At the DFT-r2SCAN level, monoclinic barium tin oxide Ba2Sn3O8 [C2/m] shows a density of 5.97 g/cm³, an energy above competing phases of 44 meV/atom and a cohesive energy of 5.06 eV/atom. At the r2SCAN+rVV10 level, orthorhombic dysprosium orthochromite shows a density of 8.09 g/cm³ and an energy above competing phases of -85 meV/atom. Measurements on it find a density of 7850 kg/m³. According to DFT-r2SCAN, BaZnO2 [P3121] has a density of 5.80 g/cm³, an energy above competing phases of -11 meV/atom and a cohesive energy of 4.56 eV/atom. At the DFT-r2SCAN level, trigonal Hf-V-Mn compound Hf3VMn8 [P3m1] shows a density of 9.20 g/cm³, an energy above competing phases of 49 meV/atom, a cohesive energy of 4.27 eV/atom and a states at Fermi level of 0.47 per eV per atom. At the r2SCAN+rVV10 level, Nd2Bi [I4/mmm] shows a density of 8.66 g/cm³, an energy above competing phases of -4 meV/atom and a states at Fermi level of 0.80 per eV per atom. According to DFT-r2SCAN, orthorhombic CdSiAsP [I2_12_12_1] has a density of 4.55 g/cm³, an energy above competing phases of 6 meV/atom and a cohesive energy of 3.24 eV/atom. At the r2SCAN+rVV10 level, LaSc3Te6 [P21/m] shows a density of 5.76 g/cm³, an energy above competing phases of 32 meV/atom and a cohesive energy of 4.72 eV/atom. According to r2SCAN+rVV10, α-SrSiO3 [C2/c] has a density of 3.69 g/cm³, an energy above competing phases of -45 meV/atom and a cohesive energy of 6.37 eV/atom. Experimentally, it has a density of 3.65 g/cm³ (monoclinic). At the DFT-PBEsol level, monoclinic magnesium hafnium nitride MgHf5N6 [C2/m] shows a density of 12.35 g/cm³, an energy above competing phases of 13 meV/atom and a states at Fermi level of 0.23 per eV per atom. According to revTPSS, monoclinic La-Ni-Ga compound La2NiGa [P2_1/m] has a density of 6.96 g/cm³ and a states at Fermi level of 0.95 per eV per atom. At the DFT-r2SCAN level, tetragonal calcium platinum nitride Ca2PtN2 [I4/mmm] shows a density of 6.27 g/cm³, an energy above competing phases of -13 meV/atom and a cohesive energy of 4.74 eV/atom. According to DFT-r2SCAN, LiSc3Ru2 [P-3m1] has a density of 5.62 g/cm³, an energy above competing phases of 52 meV/atom, a cohesive energy of 4.79 eV/atom and a states at Fermi level of 0.51 per eV per atom.